LAK on r²SCAN geometries run on underdense amorphous InGaZnO₄ of density 5.53 g/cm³, In atom (neighbours O at 2.11, 2.11, 2.22, 2.23 and 2.26 Å; nearest metal Ga at 2.95 Å; 2.41 Å from the defect) at an O vacancy (charge +1; the missing O was bonded to 2 In and 1 Ga; nearest metals Ga at 1.8 Å, In at 2.4 Å, In at 3.0 Å, Zn at 3.1 Å and In at 3.4 Å) (remark: not checked against measurements; a learned potential made the glass; it may ionize in a larger cell; the isotropic part lacks core polarization; this form is never the stable one in HSE06) finished: isotropic hyperfine interaction with the indium-115 nucleus = 167 MHz, ¹¹⁵In hyperfine interaction along the principal axis of weakest coupling = 163 MHz, A_mid(¹¹⁵In) (hyperfine principal value of intermediate magnitude) = 163 MHz, ¹¹⁵In A-tensor principal value (largest by absolute value) = 177 MHz
r2SCAN meta-GGA run on amorphous In-Ga-Zn oxide (In:Ga:Zn = 3:1:2), In atom (neighbours O at 2.13, 2.17, 2.20, 2.20, 2.26 and 2.27 Å; nearest metal Zn at 3.18 Å; 4.9 Å from the defect) at an O vacancy holding one H (charge 0; as H on metal; the missing O was bonded to 3 In; nearest metals In at 2.0 Å, In at 2.2 Å, In at 2.4 Å, Zn at 3.4 Å and Zn at 3.5 Å) (remark: not checked against measurements; a learned potential made the glass; it may ionize in a larger cell; this method's Ga and In couplings were 30 to 70% too small in two measured radicals; the isotropic part lacks core polarization; this form is never the stable one in HSE06) finished: isotropic hyperfine interaction with the indium-115 nucleus = 85.6 MHz, ¹¹⁵In hyperfine interaction along the principal axis of weakest coupling = 84.7 MHz, A_mid(¹¹⁵In) (hyperfine principal value of intermediate magnitude) = 84.8 MHz, ¹¹⁵In A-tensor principal value (largest by absolute value) = 87.2 MHz
HSE06 on r²SCAN geometries run on a-In–Ga–Zn–O with cation ratio In:Ga:Zn = 2:1:3, In atom (neighbours O at 2.03, 2.10, 2.30 and 2.44 Å; nearest metal In at 2.99 Å; 1.72 Å from the defect) with the most spin in its sphere at an O vacancy holding one H (charge 0; as H on metal; the missing O was bonded to 2 In, 1 Ga and 1 Zn; nearest metals In at 1.7 Å, In at 1.8 Å, Ga at 2.5 Å, Zn at 2.6 Å and Zn at 3.2 Å) (remark: not checked against measurements; a learned potential made the glass; this method's Ga and In couplings were 30 to 70% too small in two measured radicals; the isotropic part lacks core polarization; this form is never the stable one in HSE06) finished: isotropic hyperfine interaction with the indium-115 nucleus = 2279 MHz, ¹¹⁵In hyperfine interaction along the principal axis of weakest coupling = 2177 MHz, A_mid(¹¹⁵In) (hyperfine principal value of intermediate magnitude) = 2182 MHz, ¹¹⁵In A-tensor principal value (largest by absolute value) = 2476 MHz
r2SCAN meta-GGA run on a-In–Ga–Zn–O with cation ratio In:Ga:Zn = 1:3:2, In atom (neighbours O at 2.05, 2.14, 2.18, 2.18, 2.25 and 2.51 Å; nearest metal Ga at 2.93 Å; 5.22 Å from the defect) at an O vacancy holding one H (charge 0; as H on metal; the missing O was bonded to 3 Ga; nearest metals Ga at 1.9 Å, Ga at 1.9 Å, Ga at 2.0 Å, Ga at 3.3 Å and Ga at 3.3 Å) (remark: not checked against measurements; a learned potential made the glass; it may ionize in a larger cell; this method's Ga and In couplings were 30 to 70% too small in two measured radicals; the isotropic part lacks core polarization; this form is never the stable one in HSE06) finished: isotropic hyperfine interaction with the indium-115 nucleus = 328 MHz, ¹¹⁵In hyperfine interaction along the principal axis of weakest coupling = 324 MHz, A_mid(¹¹⁵In) (hyperfine principal value of intermediate magnitude) = 324 MHz, ¹¹⁵In A-tensor principal value (largest by absolute value) = 335 MHz